First-principles data

compound  symmetry  method  result
In$_3$Au$_4$Ag$_2$  C2/m  r2SCAN meta-GGA  plasma frequency ω$_p$ 6.40 eV; v$_F$,rms 10.8 ×10⁵ m/s; electrical resistivity times electron MFP 13.7 ×10⁻¹⁶ Ω m²; smallest principal plasma frequency 5.97 eV; maximum plasma frequency 7.14 eV; product of resistivity and electron mean free path along the most favourable axis 11.2 ×10⁻¹⁶ Ω m²
Zn$_7$Ru$_9$Sb$_8$  Fm$\bar{3}$m  r2SCAN meta-GGA  plasma frequency ω$_p$ 2.01 eV; v$_F$,rms 2.80 ×10⁵ m/s; electrical resistivity times electron MFP 38.8 ×10⁻¹⁶ Ω m²
Al$_2$Cu$_2$Pd$_2$ZrMg  P$\bar{4}$m2  r2SCAN meta-GGA  plasma frequency ω$_p$ 4.48 eV; v$_F$,rms 5.26 ×10⁵ m/s; electrical resistivity times electron MFP 14.1 ×10⁻¹⁶ Ω m²; smallest principal plasma frequency 4.37 eV; maximum plasma frequency 4.53 eV; product of resistivity and electron mean free path along the most favourable axis 13.9 ×10⁻¹⁶ Ω m²
CuIr$_3$Hf$_4$  Pmm2  r2SCAN meta-GGA  plasma frequency ω$_p$ 3.30 eV; v$_F$,rms 3.79 ×10⁵ m/s; electrical resistivity times electron MFP 18.4 ×10⁻¹⁶ Ω m²; smallest principal plasma frequency 2.84 eV; maximum plasma frequency 3.62 eV; product of resistivity and electron mean free path along the most favourable axis 15.6 ×10⁻¹⁶ Ω m²
Pb$_4$Pt$_2$BaNa  Amm2  r2SCAN meta-GGA  plasma frequency ω$_p$ 3.67 eV; v$_F$,rms 6.56 ×10⁵ m/s; electrical resistivity times electron MFP 24.9 ×10⁻¹⁶ Ω m²; smallest principal plasma frequency 3.46 eV; maximum plasma frequency 3.87 eV; product of resistivity and electron mean free path along the most favourable axis 22.0 ×10⁻¹⁶ Ω m²
ScRh3Al2  P-3m1  r2SCAN meta-GGA  plasma frequency ω$_p$ 3.01 eV; v$_F$,rms 5.42 ×10⁵ m/s; electrical resistivity times electron MFP 31.8 ×10⁻¹⁶ Ω m²; smallest principal plasma frequency 2.45 eV; maximum plasma frequency 3.25 eV; product of resistivity and electron mean free path along the most favourable axis 28.3 ×10⁻¹⁶ Ω m²
Pt$_2$Ba$_2$Sb  C2/c  r2SCAN+rVV10  plasma frequency ω$_p$ 2.24 eV; v$_F$,rms 2.88 ×10⁵ m/s; electrical resistivity times electron MFP 31.2 ×10⁻¹⁶ Ω m²; smallest principal plasma frequency 1.62 eV; maximum plasma frequency 2.77 eV; product of resistivity and electron mean free path along the most favourable axis 23.2 ×10⁻¹⁶ Ω m²
Zn$_3$Pd$_9$La  C2/m  r2SCAN meta-GGA  plasma frequency ω$_p$ 3.78 eV; v$_F$,rms 5.08 ×10⁵ m/s; electrical resistivity times electron MFP 18.7 ×10⁻¹⁶ Ω m²; smallest principal plasma frequency 3.35 eV; maximum plasma frequency 4.20 eV; product of resistivity and electron mean free path along the most favourable axis 14.8 ×10⁻¹⁶ Ω m²
Pd$_4$MoNb  Pmmm  r2SCAN meta-GGA  plasma frequency ω$_p$ 5.57 eV; v$_F$,rms 5.33 ×10⁵ m/s; electrical resistivity times electron MFP 8.95 ×10⁻¹⁶ Ω m²; smallest principal plasma frequency 3.94 eV; maximum plasma frequency 6.92 eV; product of resistivity and electron mean free path along the most favourable axis 6.00 ×10⁻¹⁶ Ω m²
PdNi$_3$  I4/mmm  r2SCAN meta-GGA  plasma frequency ω$_p$ 6.93 eV; v$_F$,rms 4.20 ×10⁵ m/s; electrical resistivity times electron MFP 5.49 ×10⁻¹⁶ Ω m²; current spin polarization 22 %
PtIrMg$_2$  Fm$\bar{3}$m  r2SCAN meta-GGA  plasma frequency ω$_p$ 7.10 eV; v$_F$,rms 9.73 ×10⁵ m/s; electrical resistivity times electron MFP 9.80 ×10⁻¹⁶ Ω m²
LaCoAg  C2/m  r2SCAN meta-GGA  plasma frequency ω$_p$ 1.85 eV; v$_F$,rms 2.29 ×10⁵ m/s; electrical resistivity times electron MFP 35.6 ×10⁻¹⁶ Ω m²; smallest principal plasma frequency 1.53 eV; maximum plasma frequency 2.20 eV; product of resistivity and electron mean free path along the most favourable axis 26.1 ×10⁻¹⁶ Ω m²